Calculated properties

| compound | space group | system | experiment | theory | result |
|---|---|---|---|---|---|
| ZnMn2O3 | No. 12 | - | - | r2SCAN meta-GGA | density ρ 5.92 g/cc; formation energy with respect to competing phases 72 meV/atom; atomisation energy per atom 4.49 eV atom⁻¹ |
| SrCu4As2 | No. 166 | - | - | r2SCAN meta-GGA | density ρ 6.93 g/cc; formation energy with respect to competing phases 28 meV/atom; atomisation energy per atom 3.71 eV atom⁻¹; DOS at EF 0.21 per eV per atom |
| antifluorite K2O | - | - | density 2.32 g/cm³ (cubic, 298 K), cohesive energy 188.8 kcal/mol (experimental atomization energy per formula unit) | r2SCAN meta-GGA | density ρ 2.43 g/cc; atomisation energy per atom 2.68 eV atom⁻¹ |
| Nb2InC | No. 164 | - | Nb2InC (P63/mmc): density 8.3 g/cm³ (theoretical density from lattice parameters) | r2SCAN meta-GGA | density ρ 8.03 g/cc; formation energy with respect to competing phases 119 meV/atom; atomisation energy per atom 6.13 eV atom⁻¹; DOS at EF 0.77 per eV per atom |
| Hf2TaC3 | No. 12 | - | - | r2SCAN meta-GGA | density ρ 13.28 g/cc; formation energy with respect to competing phases -2 meV/atom; atomisation energy per atom 8.25 eV atom⁻¹; DOS at EF 0.21 per eV per atom |
| Rb2GeCl4 | No. 62 | no spin | - | r2SCAN+rVV10 | density ρ 3.04 g/cc; atomisation energy per atom 3.33 eV atom⁻¹ |
| Sc10GeN9 | No. 99 | no spin | - | r2SCAN meta-GGA | density ρ 4.22 g/cc; atomisation energy per atom 6.23 eV atom⁻¹; DOS at EF 0.327 per eV per atom |
| KBiWMoO8 | No. 5 | - | - | r2SCAN+rVV10 | density ρ 6.37 g/cc; atomisation energy per atom 5.52 eV atom⁻¹ |
| Tl2Ge5S6 | No. 14 | - | - | vdW-DF3-opt2 | density ρ 5.33 g/cc; formation energy with respect to competing phases 44 meV/atom |
| Li5Ge2 | R-3m | - | - | r2SCAN+rVV10 | density ρ 2.92 g/cc; atomisation energy per atom 2.71 eV atom⁻¹; DOS at EF 0.14 per eV per atom |
| MnGaGe | No. 129 | - | - | r2SCAN meta-GGA | density ρ 6.75 g/cc; formation energy with respect to competing phases 41 meV/atom; atomisation energy per atom 3.43 eV atom⁻¹; DOS at EF 0.43 per eV per atom |
| ZnTa2S6 | No. 162 | - | - | r2SCAN+D4 | density ρ 5.56 g/cc |